Simulation summary

## RbIrS2 [P-3m1]
GGA-PBEsol results
mh* (harmonic average over directions): 0.890 m_e
polycrystalline shear modulus in the Voigt-Reuss-Hill approximation: 41.33 GPa
VRH Young's modulus: 105.3 GPa
C11: 160.3 GPa
C12: 57.27 GPa

## Ti₄C₂TeSe [P-6m2, #187], on the lattice of Zr4C2TeSe
r²SCAN results
C44: 36.84 GPa
νH: 0.140
aggregate compressional wave velocity VP: 4.767 km/s
polycrystalline transverse sound velocity: 3.083 km/s
θD^el: 389.0 K

## Pb₃Cd₂S₃Te₂ [R3m, #160], +3% uniaxial strain along [1-100]
WC results
calculated band gap Eg: 0.60 eV

## Ca₅MgTe₅S [Cm, #8], +0.75% biaxial strain in the (100) plane
HSE results
unit cell dimension a: 7.623 Å
unit cell dimension b: 13.23 Å
cell parameter along the c axis: 7.691 Å
crystallographic density Dx: 4.090 g/cm^3
nearest-neighbor distance averaged over all atoms: 2.953 Å
minimum first-shell coordination distance d_min of Ca: 2.951 Å

## face-centered cubic V
r²SCAN results
crystallographic density Dx: 6.147 g/cm^3
nearest-neighbor distance averaged over all atoms: 2.690 Å
unit cell dimension a: 3.804 Å
shortest V nearest-neighbor distance: 2.690 Å
observed: V (bcc, Im-3m): density = 5.96 g/cm³ (298 K)

## Al6N4PAs [P3m1], on the lattice of Ga6N4PAs
SevenNet-0 (machine-learned potential) results
remark: doubtful: it relaxed to a cell whose proportions differ from the given one's by over 8%
bulk elastic modulus: 82 GPa

## V2Co3Pd [C2], on the lattice of V2Co3Ni
GGA-PBEsol results
total magnetic moment per atom: 0.20 μ_B/atom

## NbWGe₂Si₂ [C2/m, #12], +0.8% biaxial strain in the (001) plane
GGA-PBEsol results
DOS near EF (about ±0.2 eV): 0.256 states/eV per atom
strain-induced change in total energy: 2.134 meV atom⁻¹
⟨σ∥⟩ (tension positive): 3.125 GPa

## PbSiOSe₂ [P2₁2₁2₁, #19]
SevenNet-0 (machine-learned potential) results
remark: without LO-TO splitting
ω_max(Γ): 929 1/cm

## 2H-NbS₂
optB88-vdW results
DOS near EF (about ±0.2 eV): 0.942 states/eV per atom

## Nb₈Fe [Fmmm, #69], at 2 GPa
r²SCAN results
volume per atom: 16.9 Å^3/atom

## Na₂La₂SbCl₅ [I4/mmm, #139], at 2 GPa
rev-vdW-DF2 results
volume per atom: 31.0 Å^3/atom